When a Ru atom occupying a Si lattice site in 4H-CSi (4H structure, uncharged defect at the h site of the Si sublattice, mean over all directions) is calculated with r²SCAN + T-matrix and Boltzmann transport (remark: this method missed its lab check; rough, as it's largely extrapolated to long waves), the lattice thermal conductivity κL (300 K, 1e21 defects/cm³) is 64.2 W/mK.